Pd2VTa [P4mm, tetragonal]; RPA@PBEsol (remark: doubtful: it includes the strain energy of another functional's geometry); energy of mixing from TaPd and VPd in the P4/nmm structure: 10.44 meV/atom